compound, space group, system, method, remark, substitution energy [eV]
PbRu2TiO6, No. 146, "gallium-on-lead substitution (Ga_Pb), substitution level 1/4", MACE-MPA-0 (machine-learned potential), -, -1.24
indium niobate (InNbO4), No. 13, "lithium-on-indium substitution (Li_In), substitution level 1/8", HSE, -, 4.17
BaSrMg2Si2, No. 99, "antimony-on-silicon substitution (Sb_Si) (site 2 of 2), substitution level 1/16", TM, doubtful: it includes the strain energy of another functional's geometry, -0.99
Sc3C2Sb, No. 194, "niobium-on-scandium substitution (Nb_Sc) (3-fold site), substitution level 1/18", r²SCAN-L, doubtful: it includes the strain energy of another functional's geometry, -1.16